Calculated properties

The (100) face of lithium bismuth oxide (Li3BiO4) (space group P4_2/mnm) was studied in r²SCAN, where its surface energy σ equals 0.71 J m-2. copper manganese tungsten telluride (Cu2Mn2WTe6) (space group P-42_1m) was studied in r2SCAN+rVV10, where its compression modulus equals 23 GPa. Within r²SCAN, scandium iron silicide (Sc2Fe3Si3) (space group Im-3m) is found to have a volume per atom of 15.5 A^3/atom. Within r2SCAN+rVV10, the NiAs-type manganese telluride(10-11) surface is found to have a surface energy σ of 0.65 J m-2.